Simulation summary

Q: What does HSE06 give for cerium at the aluminum position in YAl3N4 [Cm] (ordered-alloy cell, site 2a, N coordination number 4, mean interatomic distance to these N atoms 1.96 Å) (remark: not checked against measurements)?
A: The ZPL energy for electron capture by the +1 charge state is 2.14 eV, the lattice reorganization energy λ (e⁻ capture, initial q = +1) is 0.73 eV, the average phonon energy for electron capture in charge state +1 is 73 meV, the Huang–Rhys factor (lower bound) for electron capture in the +1 charge state is 10.1, the classical CC-diagram barrier to nonradiative electron trapping by a defect of charge +1 is 0.68 eV and the PL peak position for radiative electron capture by the +1 charge state is 1.41 eV.

Task: estimate the DD-RSH-CAM result for barium at the boron position in cubic BAs (remark: this method missed its lab check on levels).
Answer: zero-phonon energy for hole capture at a centre of charge -1 0.95 eV, relaxation energy for hole capture in charge state -1 0.17 eV, average vibrational quantum for hole capture by a center of charge -1 38 meV, lower limit on the Huang–Rhys factor for hole capture by a center of charge -1 4.5, classical nonradiative hole-trapping barrier (defect charge -1 before capture) 0.89 eV and luminescence peak if a centre of charge -1 captures a hole radiatively 0.78 eV